First-principles data

When a gain peak (mostly the rock of CH3 bonded to C) in the infrared difference spectrum (after less before, reacting groups only, field normal to the surface, 20 cm-1 line width) of the step O-H* + SiMe3(OEt) → O-SiMe2(OEt)* + CH4 on (101) surface of α-cristobalite SiO2 with 4.9 Q³ silanols/nm² (cell area 1.6 nm²) is calculated with r2SCAN+rVV10 (remark: not checked against measurements; the product may have lower forms), the IR intensity increase ΔI per cell, as one line of the same peak height is 3.2 km/mol.